First-principles data

FeScHf₅Sb₂ (Amm2, No. 38) | GGA-PBEsol | mean Hf–neighbor distance (2 nearest neighbors): 2.736 Å